DFT results

With PBEsol on r2SCAN geometries, we obtain for the recoil ejection of SiF2 from the surface of clean Si(100)-p(2×2) buckled-dimer surface after addition of 8.5 F atoms per nm² (kick along the outward normal to the group SiF2 as a whole, which has 2 Si-Si bonds to the surface and whose Si lies 1.49 Å below the highest atom, 1.18 nm² cell at 0 K) (remark: the same calculation in r2SCAN missed its lab check on differences between elements' cohesive energies) an energy required to fully detach neutral SiF2 without re-optimisation of either fragment of 3.24 eV.